Calculated properties

HSE06 predicts that Zr₂Al [I4/mcm] has a lowest ω_opt(Γ) (< 0 if imaginary) of 107.6 1/cm.

r2SCAN predicts that Ba₂AgAu₄As₃ [P4̄m2] has a lowest ω_opt(Γ) (< 0 if imaginary) of -25.39 1/cm.

r2SCAN predicts that Mg₂CdHg₄S₇ [R3m] (+1% biaxial strain in the (0001) plane) has a lowest ω_opt(Γ) (< 0 if imaginary) of 17.11 1/cm.

r2SCAN gives Au2HgSiS4 [I-42m] a lowest ω_opt(Γ) (< 0 if imaginary) of -44.74 1/cm.

PET-OMAD-S (machine-learned potential) predicts that Pb2GeSn [Pmm2] has a lowest ω_opt(Γ) (< 0 if imaginary) of 16.87 1/cm.

HSE06 gives K₂TlCl₃ [Immm] (+1.5% biaxial strain in the (100) plane, other dimensions held) a lowest ω_opt(Γ) (< 0 if imaginary) of 38.60 1/cm.

rVV10 gives TaOCl2Br [C2/m] a lowest ω_opt(Γ) (< 0 if imaginary) of 34.52 1/cm.

PBEsol predicts that YZrTe [P4/nmm] has a lowest ω_opt(Γ) (< 0 if imaginary) of 87.02 1/cm, an ab-plane electron-phonon resistivity at 300 K of 17.87 uOhm cm, an e-ph resistivity at 300 K (I ∥ c) of 67.31 uOhm cm, an electron-phonon coupling parameter of 0.268 and a mean free path le of conduction electrons at 300 K of 8.914 nm.